{"formula": "Ga2SSe2", "sg": "Cc", "case": "neutral S vacancy, 30-atom cell", "xc": "HSE06 hybrid DFT", "theoretical widest gap in the density of states around EF [eV]": 2.518, "theoretical energy separation between the highest filled and lowest empty states [eV]": 2.518}
{"formula": "Cd₄HgS₃Te₂", "sg": "#8", "case": "neutral mercury on the tellurium site (HgTe) (next to 2 Cd and 2 Hg), 30-atom cell, from the pure elements", "xc": "r²SCAN+SOC", "remark": "doubtful: it includes the strain energy of another functional's geometry", "formation energy E_f [eV]": 1.87}
{"formula": "TiAl", "sg": "#51", "case": "titanium-site molybdenum (MoTi) (next to 6 Al and 6 Ti), 1 in 16", "xc": "r²SCAN+rVV10", "substitution energy E_sub [eV]": 0.06}
{"formula": "CdHgZnS3", "sg": "P21", "case": "(100) surface, 6.0 Å film", "xc": "HSE06 hybrid DFT", "surface energy per unit area [J/m^2]": 0.33}
{"formula": "MgCd₃S₃Se", "sg": "#1", "case": "cadmium-site bismuth (BiCd) (next to 3 S and 1 Se), 1 in 12", "xc": "DFT (PBEsol)", "substitution energy E_sub [eV]": 2.12}
{"formula": "Na₂H₆N₄C₄O₅F", "sg": "#8", "case": "close pair", "xc": "r2SCAN meta-GGA", "remark": "doubtful: it includes the strain energy of another functional's geometry", "energy change ΔE on forming the pair from isolated defects [eV]": -1.272}
{"formula": "cubic double perovskite Sr₂AlNbO₆", "case": "aluminum-site gold (AuAl), 1 in 4", "xc": "HSE06 hybrid DFT", "remark": "doubtful: it includes the strain energy of another functional's geometry", "substitution energy E_sub [eV]": 11.52}
{"formula": "V₂ZnHg₃Ga₂", "sg": "#69", "xc": "PET-OMat-S (machine-learned potential)", "arithmetic mean of the Voigt and Reuss shear moduli [GPa]": 31.17, "Hill-averaged Young's modulus [GPa]": 83.60, "maximum zone-centre phonon frequency ω_max of the modelled cell [cm⁻¹]": 200.2, "enthalpy of mixing ΔH_mix from the P4/mmm end members VZn₂Ga and VHg₂Ga [meV/atom]": 30.11, "Poisson's ratio (Hill)": 0.341, "speed of sound (longitudinal, polycrystalline) [km s⁻¹]": 3.454}
{"formula": "Ba₂NiF₆", "sg": "#164", "xc": "LDA+U", "remark": "doubtful", "electron effective mass m* [m0]": 4.41}
{"formula": "Zr₂Cu₃AgSi₄", "sg": "#21", "xc": "PET-OMAD-S (machine-learned potential)", "mean atomic volume [Å³ per atom]": 14.7}
{"formula": "Sr2PdAg", "sg": "P21/m", "case": "neutral O interstitial, 32-atom cell", "xc": "r2SCAN meta-GGA", "largest host-atom relaxation distance [Å]": 0.285}
{"formula": "YbIr", "case": "(110) slab, about 12 Å thick, with Pd for the outermost Ir", "xc": "MS-B86bl", "DOS within ~0.2 eV of EF [states/eV per atom]": 0.473}
{"formula": "Au₈AgZn₆", "case": "(0001) slab, about 11 Å thick (on the ordered crystal's own axes), with Ni for the outermost Au", "xc": "r2SCAN meta-GGA", "remark": "doubtful: the k-mesh, or the interpolation on it, may be too coarse", "electron work function [eV]": 4.60}
{"formula": "PdGeS₂Te", "sg": "#12", "xc": "r²SCAN+rVV10", "remark": "doubtful", "electron effective mass m* [m0]": 0.62}
{"formula": "IrNi₃B₂ (100) surface", "sg": "#12", "case": "11.3 Å film", "xc": "r²SCAN+rVV10", "surface energy per unit area [J/m^2]": 2.43}
{"formula": "V₆B₃C", "sg": "#12", "xc": "DFT (PBEsol)", "mean atomic volume [Å³ per atom]": 10.1}